DFT results

Formula & Symmetry & Case & Method & Remark & Result \\
\hline
sinoite (Si$_{2}$ON$_{2}$) & - & cobalt replacing silicon (Co$_{Si}$) & DD-RSH-CAM & this method missed its lab check on levels & zero-phonon line for hole capture in charge state -2 4.46 eV; E$_{rel}$ (h⁺ capture at q = -2) 0.92 eV; ⟨ħω⟩ (h⁺ capture, initial q = -2) 110 meV; lower bound on the HR factor for hole capture at charge -2 8.4; classical barrier height E$_{b}$ for nonradiative h⁺ capture at q = -2 3.39 eV; luminescence band maximum for radiative capture of a hole by the defect with charge -2 3.54 eV \\
CH$_{3}$NCH$_{2}$ adsorbed on the Si-terminated (112) surface of tetragonal MoSi$_{2}$ & - & - & optB88-vdW//rev-vdW-DF2 & the same calculation in rev-vdW-DF2 missed its lab check & surface binding energy of the adsorbate, E$_{b}$ (negative if bound) -1.66 eV; reaction energy to form it from the gases CH$_{4}$, NH$_{3}$ and H$_{2}$ 1.39 eV \\
one Sc atom on free-standing monolayer 1H-NbS2 with one S vacancy in the upper face & - & - & RPBE on rev-vdW-DF2 geometries & the same calculation in r2SCAN+rVV10 missed its lab check & transition-state energy for penetration relative to the free atom -3.04 eV; energy at the top of the pass-through path measured from the adatom state on the pristine monolayer 3.12 eV \\
a-InGaZnO$_{4}$ cooled at a rate of 3 × 10¹² K/s & - & O atom (neighbours Zn at 1.84 Å (which has 4 O), Zn at 1.91 Å (4 O), In at 2.03 Å (5 O); 2.3 Å from the defect) at an O vacancy holding one H (charge -1; as H on metal; the missing O was bonded to 2 In and 1 Zn; nearest metals In at 1.8 Å, In at 1.8 Å, Zn at 2.0 Å, Ga at 3.0 Å and Ga at 3.4 Å) & HSE06 ΔSCF on r2SCAN geometries & not checked against measurements; a learned potential made the glass; metals trap two of the electrons, and in HSE06 such forms are almost never as stable as charge +1; without the cell's charged background, about 0.2 eV higher per unit of positive charge & ΔE$_{B}$(O 1s) with respect to the pristine-film O average -0.96 eV \\
4H-SiC & - & manganese replacing silicon (Mn$_{Si}$), polytype 4H, defect charge +1, total spin 1, occupying the hexagonal silicon lattice site, point group close to C3v & PBEsol on HSE06 geometries & may be spin-contaminated & total spin population on the C atoms -0.20 electrons; total spin population on the Mn atoms 2.04 electrons; total spin population on the Si atoms 0.16 electrons \\
hexagonal Ti & P6$_{3}$/mmc & Nb replacing Ti at the I$_{2}$ fault, (0001) plane, & r2SCAN & - & distance between niobium and its closest atom, for Nb on the site nearest the fault plane 2.903 Å; shortest bond length of Nb in the bulk-like region away from the fault 2.897 Å; relaxation volume far from the fault 1.2 Å^3 \\
amorphous indium gallium zinc oxide with an atomic ratio of In:Ga:Zn = 3:1:2 & - & O atom (neighbours Zn at 2.07 Å (which has 4 O), In at 2.15 Å (5 O), In at 2.20 Å (5 O), In at 2.25 Å (5 O); 3.34 Å from the defect) at an O vacancy (charge +2; the missing O was bonded to 3 In and 1 Zn; nearest metals Zn at 1.9 Å, In at 1.9 Å, In at 2.6 Å, In at 2.9 Å and In at 3.0 Å), broadening = 1 eV, energy calibrated to expt. ZnO peak & LAK with a full core hole on r2SCAN geometries & such values missed their lab check; a learned potential made the glass & O K-edge absorption threshold (taken at a cross-section of 0.25 Mb) 531.67 eV; O K-edge XAS intensity-weighted average energy (IWAE, 528–548 eV) 538.13 eV; X-ray absorption peak energy E$_{p}$ (O K edge, 1st of 3 peaks) 533.2 eV; O K-edge absorption peak energy (2nd of 3 peaks) 536.6 eV; E$_{peak}$ (O K-edge absorption, peak 3 of 3) 540.8 eV \\
the gas-phase reaction CoCp(CO) + HOSiH2OSiH2OH → CoH(OSiH2OSiH2OH)Cp(CO) & - & second reactant: a molecular model of a pair of neighbouring silanols; surface modeled: silica & ωB97X-D3(BJ) & - & molar reaction entropy Δ$_{r}$S at T = 298 K and p = 1 bar -222.8 J/(mol K); zero-point vibrational energy contribution to the heat of reaction 5.2 kJ mol⁻¹ \\
MgO & - & lithium interstitial defect (Li$_{i}$), charge state +1 & HSE06 & - & diagonal element of the isotropic on-site force-constant matrix of Li 14.4 eV/Å² \\
gaseous MoO(acac)2 & - & name: bis(acetylacetonato)oxomolybdenum & ωB97M-V//ωB97X-D3(BJ) & - & ground-state 2S + 1 value 1 \\
gas-phase reaction RuF6 → RuF5 + F & - & - & ωB97M-V//PBE0-D3(BJ) & not checked against measurements & BDE at 298 K 152.1 kJ mol⁻¹; Gibbs free energy of reaction at 298 K and 1 bar 108 kJ mol⁻¹; Gibbs free energy of reaction at 500 K and 1 bar 78 kJ mol⁻¹; Gibbs free energy of reaction at 700 K and 1 bar 49 kJ mol⁻¹ \\
charge-compensated Sr-doped tetragonal HfO$_{2}$ (P42/nmc) with Sr on 3.12% of cation sites and vacancies on 1.56% of O sites & - & epitaxially strained to the (111) plane of the polar phase at -3% biaxial strain, in its own lowest-energy orientation, single Hf$_{31}$SrO$_{63}$ SQS & r2SCAN+rVV10 & this method missed its lab check; the tetragonal cell is distorted, and is tetragonal only on average & average clamped static dielectric constant 22.9; static permittivity normal to the film at fixed strain, with its fourfold axis at about 55° to the film's normal 19.4; minimum principal value of the static relative permittivity tensor at fixed strain 17.6; intermediate principal value of the clamped static dielectric tensor 21.1; maximum principal value of the clamped static dielectric tensor (constant strain) 29.9 \\
SiBr$_{3}$(ads) → SiBr$_{2}$(ads) + Br(ads) on the Mo(110) surface & - & - & RPBE//rev-vdW-DF2 & the saddle is mainly another motion than the bond's breaking; further bonds break past the saddle & barrier height from the adsorbed reactant to the transition state 0.06 eV \\
AlN & - & scandium replacing aluminum (Sc$_{Al}$) & r2SCAN & - & distance between Sc and its nearest neighbor N in the +1 charge state 2.02 Å; Sc displacement from the ideal lattice site, charge state +1 0.12 Å; distance between Sc and its nearest neighbor N in the 0 charge state 2.05 Å; Sc displacement from the ideal lattice site, charge state 0 0.06 Å \\
Pt(111) (clean surface) & - & reaction [C2H3O2]* + HfCl4 → Cl* + [C2H3O2]HfCl3* at a full inhibitor layer of acetic acid (bound by AcOH → C2H3O2* + ½ H2; 7.2 per nm²), 1.67 nm² surface unit cell, gas-phase pressure of 10 Pa & transition-state theory on optB88-vdW//r2SCAN+rVV10 & not checked against measurements; an inhibitor lifts off the surface, over an unknown barrier; an unconfirmed saddle; includes a rearrangement of the surface; with estimated vibrations & log10(k$_{rev}$/s⁻¹) at 250 °C 3.9; log10 of the site-normalised forward rate (s⁻¹) at 250 °C, reverse step neglected 4.1 \\
amorphous HfO$_{2}$ surface with an F coverage of 6.7 nm⁻² & - & ligand transfer F* + SiHCl(CH3)2 → Cl* + SiHF(CH3)2, which hands Cl to a top Hf atom (originally bonded to 5 F and 1 O), simulation cell with a 1.19 nm² cross-section parallel to the surface & r2SCAN+rVV10 & one patch of a glass that a learned potential made; the surface is metastable, as it has a lower form & Cl-Hf separation at the saddle point (bond formed in the reaction) 2.55 Å; Si-F separation at the saddle point (bond formed in the reaction) 1.87 Å; silicon-chlorine distance in the transition-state geometry, for the bond that breaks 2.50 Å; fluorine-hafnium distance in the transition-state geometry, for the bond that breaks 2.08 Å; lower limit of the imaginary vibrational frequency at the transition state 138 1/cm \\
CO$_{2}$* → CO* + O* on Ru(0001) at a CO precoverage of 5.9 nm⁻² & - & 1.02 nm² of surface per periodic cell & rev-vdW-DF2 & this method missed its lab check on clean surfaces' barriers; any barrier to entering the layer is left out & E$_{TS}$ − E(gas-phase reactant) -0.09 eV \\
gaseous RuO2F⁻ & - & singlet, anion of: fluorodioxoruthenium & r2SCAN-D4//ωB97X-D3(BJ) & - & S–T gap E$_{triplet}$ − E$_{singlet}$ (without ZPVE) 0.05 eV \\
orthorhombic HfAl & Cmcm & 0.2 at% Hf above stoichiometry & r2SCAN + dilute-defect thermodynamics & this method missed its lab check on diffusion in compounds & Q$_{eff}$ (Al vacancy, ∥ c, 300 °C), formation plus migration 2.65 eV; Q$_{eff}$ (Hf vacancy, ∥ c, 300 °C), formation plus migration 5.51 eV; Q$_{eff}$ ∥ c (300 °C, Hf antisite-vacancy pair, formation + migration) 2.32 eV; effective diffusion activation energy, interstitial Al, c direction, 300 °C, including formation and migration contributions 5.47 eV; effective diffusion activation energy, interstitial Hf, c direction, 300 °C, including formation and migration contributions 4.77 eV \\
amorphous indium gallium zinc oxide with an atomic ratio of In:Ga:Zn = 10:1:1 & - & In atom (bonded to 5 O; 2.42 Å from the defect) at an O vacancy (charge +2; the missing O was bonded to 4 In; nearest metals In at 2.3 Å, In at 2.4 Å, In at 2.4 Å, In at 2.8 Å and In at 3.4 Å) & LAK on r2SCAN geometries & such values missed their lab check, which had only other elements; a learned potential made the glass & QCC C_Q for In-115 132 MHz \\
gas-phase dissociative ionization e⁻ + InF3(NCMe) → InF2(NCMe)⁺ + F + 2 e⁻ & - & NCMe: acetonitrile & r2SCAN-D4//ωB97X-D3(BJ) & not checked against measurements & E$_{th}$ (thermochemical, 0 K) 11.89 eV \\
CF$_{4}$ adsorbed on the fluorinated wurtzite ZnO(10-10) surface with a surface F density of 11.9 nm⁻² & - & not dissociated, surface concentration 0.75E14 cm-2 & ωB97M-V//r2SCAN+rVV10 & not checked against measurements; the surface is metastable, as it has a lower form & adsorption energy, negative when adsorption is favourable -0.28 eV \\
Si(100)-(2×1), with one F on each dimer atom & - & etch step F2(g) → F (on a further Si) + F (on a further Si and a further Si), with the surface's Si-Si parted (the first reaction of F2 near the Si-Si dimer bond of (*Ge)2(*SiF)SiF; Ge in place of two of the site's Si neighbours), 1.18 nm² cell & r2SCAN+rVV10 & this method missed its lab check on barriers; another bond may react more easily; no saddle was found & forward activation energy, relative to the initial state (IS) 0.00 eV \\
amorphous Al$_{2}$O$_{3}$ surface with an F coverage of 7.2 nm⁻² & - & reaction Al(NMe2)2* + F* + HNMe2(g) → Al(NMe2)3* + HF(g) at a top Al atom (originally bonded to 2 O and 2 F), simulation cell with a 1.11 nm² cross-section parallel to the surface & ωB97M-V//r2SCAN+rVV10 & not checked against measurements; a state may be metastable; one patch of a glass that a learned potential made; the surface is metastable, as it has a lower form & ΔE$_{rxn}$ for the ligand-uptake step 0.90 eV \\
amorphous Ga-Zn oxide (Ga:Zn = 5:1) & - & Ga atom (bonded to 4 O; 3.54 Å from the defect) at an O vacancy (charge +2; the missing O was bonded to 3 Ga; nearest metals Ga at 2.3 Å, Ga at 2.3 Å, Ga at 2.6 Å, Ga at 2.8 Å and Ga at 3.5 Å) & r2SCAN & such values missed their lab check; a learned potential made the glass & ⁷¹Ga C_Q -16.0 MHz; EFG asymmetry parameter η 0.43 \\
Cu(110) substrate with a pseudomorphic Co coating & - & - & r2SCAN+rVV10 & this method missed its lab check on wetting; the reference is hcp Co, though this method puts fcc lower & ΔE$_{f}$ (ML 1) per atom vs. unstrained bulk metal, negative for wetting 0.68 eV; ΔE$_{f}$ (ML 2) per atom vs. unstrained bulk metal 0.01 eV; ΔE$_{f}$ (ML 3) per atom vs. unstrained bulk metal 0.01 eV; change in surface energy on adding the first monolayer, relative to the bulk metal 1.22 J/m^2 \\
CuAu-I ordered InGaAs$_{2}$ & P-4m2 & interstitial magnesium diffusion, an ordered alloy, path: the lowest for long-range travel within one plane, charge +2 & HSE06 & not checked against measurements & diffusion energy barrier 0.88 eV \\
unsaturated Si bond (backing atoms Ge, Ge, Si) in the vicinity of the boundary between HfO$_{2}$/SiO$_{2}$ and Si$_{0.75}$Ge$_{0.25}$(001) constrained to the Si in-plane lattice parameter & - & 0.6 Å into the Si0.75Ge0.25 from interface 4, the lower (001) face of Si0.75Ge0.25 against SiO2, total charge 0, reaction: Si• + HCl → Si-Cl + H & RPBE + transition-state theory with a kT/h prefactor & one path at one site in one model; a route with other bond changes is lower; the released atom ends up bonded, not free; not checked against measurements & log10(k$_{f}$/s⁻¹) with zero-point energy correction at 125 °C 10.6; log10(k$_{f}$/s⁻¹) with zero-point energy correction at 400 °C 11.8; log10 of the ZPE-corrected reverse rate constant in s⁻¹ at 125 °C 5.0; log10 of the ZPE-corrected reverse rate constant in s⁻¹ at 400 °C 8.5 \\
the gas-phase dissociation CdCl2⁺ → CdCl + Cl⁺ & - & - & ωB97M-V//ωB97X-D3(BJ) & not checked against measurements & energy change on dissociation at 0 K 5.60 eV \\
dehydrated amorphous SiO$_{2}$ with strained, exposed Si sites and 1.4 free OH/nm² & - & C atom (bonded to 3 H and O; one of 4 alike) of intact adsorbed Hf(OMe)4, θ = 0.69 nm⁻² & r2SCAN ΔSCF on r2SCAN+rVV10 geometries & its lab check passed, but had no case like this; one small patch, and a learned potential made the glass; the surface is metastable, as it has a lower form; at best metastable, as a reacted form is lower & E$_{B}$(C 1s) (adsorbate-free surface E$_{vac}$ = 0, calibrated to one experimental line) 292.78 eV \\
one Hf atom on defect-free freestanding single-layer 1T-SnS$_{2}$ & - & at its adsorption site & r2SCAN+rVV10 & the spin state depends on the k-mesh & site-projected moment of Hf (Hirshfeld scheme) 0.09 μB; net magnetic moment (spin) 2 μB \\
B on the Si sublattice at the Σ5 (310)[001] symmetric tilt GB of NiSi$_{2}$ with the fluorite structure & - & solute on the Si site 0.4 Å away from the interface plane, boundary area of 0.92 nm² per solute atom & r2SCAN & not checked against measurements; the solute relaxes over 1 Å off that site & segregation energy E$_{seg}$ (zero: solute substituting in bulk NiSi$_{2}$, negative: bound) -0.26 eV \\